[PET-OMAD-S (machine-learned potential)] Na8Se3O [Pm-3m] (remark: doubtful: the cell and its end members may not have kept one structure): enthalpy of mixing ΔH_mix from the Fm-3m end members Na2O and Na2Se = 64.61 meV/atom